First-principles data

We ran r2SCAN+D4 on C₈H₄As₂ (space group P2₁/c, monoclinic) (P = 4 GPa) and found that its average electron effective mass is 0.57 m_0.